| crystal | case | method | remark | average interfacial Ti-Cl bond length (added atoms to substrate) [angstrom] |
|---|---|---|---|---|
| C54 TiSi2(001) with 3.8 Cl atoms per nm², deposited at random and annealed | mean of 2 samples, 157 Å² surface cell, with a the shortest axis and c the longest | r2SCAN meta-GGA | the bare face reconstructs in this cell; the samples are probably one ordered structure | 2.24 |